{"formula": "cubic Pt3Rh", "sg": "Pm-3m", "case": "at 4 GPa", "xc": "vdW-DF-C09", "density of electronic states g(E) within roughly 0.2 eV on either side of the Fermi level [states/eV per atom]": 1.783, "average vF [10⁵ m/s]": 3.196}